Calculated properties

With r2SCAN, we obtain for terbium phosphide [Fm-3m, #225] a bulk modulus of 91 GPa.
With r2SCAN, we obtain for hafnium tantalum oxide (HfTa2O7) [Ima2, #46] a calculated density of 8.85 g cm⁻³, an energy relative to competing phases of 36 meV atom⁻¹ and an E_coh of 7.48 eV per atom.
Calculations on the (1 1 1) surface of sodium bismuth oxide (Na6Bi2O) [C2/c, #15] with r2SCAN yield an adsorption energy of intact H2 (r²SCAN) of -0.09 eV.
With r2SCAN, we obtain for the Pr-Pd-Be compound PrPd3Be2 [Pnma, #62] a G-modulus of 27 GPa and a Young's modulus of elasticity of 76 GPa.
Calculations on Ca4Ni3VP8O28 [P1, #1] with r²SCAN+U yield a bulk modulus of 88 GPa.
Calculations on the (01-12) surface of CsRb2KTe2O6 [P-3, #147] (against: Si) with band alignment (HSE06, as a correction to r²SCAN+rVV10) yield a CBO vs Si (HSE06, most stable facet) of 4.28 eV, a HSE06 hole injection barrier from silicon at the most stable surface of -0.56 eV and a HSE06 limiting injection barrier from Si of -0.56 eV.
With r2SCAN, we obtain for tantalum tin carbide (Ta6SnC5) [P63/mmc, #194] a calculated density of 13.91 g cm⁻³, an E_coh of 8.01 eV per atom and a N(EF) of 0.386 per eV per atom.
With HSE06, we obtain for normal spinel magnesium indium oxide a theoretical Eg^dir of 3.54 eV and a theoretical band-gap energy (incl. SOC) of 3.54 eV.
Calculations on thiospinel Rh2FeS4 with HSE06 yield a theoretical Eg^dir of 1.61 eV and a theoretical band-gap energy (incl. SOC) of 1.44 eV.
With r2SCAN, we obtain for Ge2Nb9S6 [P-62m, #189] a formation energy of -0.92 eV per atom.
With r²SCAN+rVV10, we obtain for P15S2 [P1] a calculated density of 2.50 g cm⁻³, an energy relative to competing phases of 26 meV atom⁻¹ and an E_coh of 3.51 eV per atom.
Calculations on calcium zirconium phosphide (CaZrP2) [P-3m1, #164] with r2SCAN yield a mean atomic volume of 21.9 Å3/atom.
Calculations on the (1 1 0) surface of Hf-Fe-Co compound HfFeCo2 [P4/mmm, #123] with r2SCAN yield a workfunction of 4.30 eV.
Calculations on Na7Pr16CuGeRu7O48 [P-1, #2] with r2SCAN (remark: 4f moments left out; the magnetic order is undecided) yield a largest site-resolved magnetic moment of 1.59 μ_B and a magnetization of 0.02 T.
With r²SCAN+rVV10, we obtain for MgSr3GeTe2 [P4/nmm, #129] a theoretical band gap of 0.00 eV.
Calculations on In2AlAs3 [Cmc21] with DD-RSH-CAM with spin-orbit coupling yield a theoretical band gap of 1.29 eV.